Calculations on aqueous [Fe(C2H6O7P2)(H2O)4] (octahedral, quintet, ligand bound by 2 phosphoryl O, protonated at alcohol O and phosphoryl O ×2; ligand, in any protonation state: 1-hydroxyethane-1,1-diphosphonate) with ωB97M-V/SMD//B3LYP-D4 with no outer waters yield an IAO charge on Fe of 1.42 e, an intrinsic atomic orbital charge on the 1-hydroxyethane-1,1-diphosphonate ligand of -1.61 e, an average IAO charge per water ligand of 0.05 e, a most positive IAO partial charge among the hydrogen atoms of 0.436 e and a Fe spin population of 3.79.
Calculations on aqueous [Fe(NH2OH)2(H2O)4]²⁺ (octahedral, quintet, ligand bound by 2 O on N, protonated at amine N ×2; ligand, in any protonation state: hydroxylamine) with ωB97M-V/SMD//B3LYP-D4 with no outer waters yield an IAO charge on Fe of 1.41 e, a mean intrinsic atomic orbital (IAO) charge per NH<sub>2</sub>OH ligand of 0.12 e, an average IAO charge per water ligand of 0.09 e, a most positive IAO partial charge among the hydrogen atoms of 0.434 e and a Fe spin population of 3.77.
Calculations on aqueous [Fe(NH3)2(OH)(H2O)2]⁺ (trigonal bipyramidal, quintet) with ωB97M-V/SMD//B3LYP-D4 with no outer waters yield an IAO charge on Fe of 1.37 e, an avg. IAO charge per bound NH3 of 0.13 e, a q<sub>IAO</sub>(OH ligand) of -0.76 e, an average IAO charge per water ligand of 0.07 e, a most positive IAO partial charge among the hydrogen atoms of 0.428 e and a Fe spin population of 3.75.
With ωB97M-V/SMD//B3LYP-D4 with no outer waters, we obtain for [Fe(C<sub>5</sub>H<sub>5</sub>N)(H<sub>2</sub>O)<sub>5</sub>]³⁺(aq) (octahedral, sextet, ligand bound by 1 ring N; ligand, in any protonation state: pyridine) an IAO charge on Fe of 1.99 e, an intrinsic atomic orbital charge on the pyridine ligand of 0.23 e, an average IAO charge per water ligand of 0.16 e, a most positive IAO partial charge among the hydrogen atoms of 0.458 e and a Fe spin population of 4.40.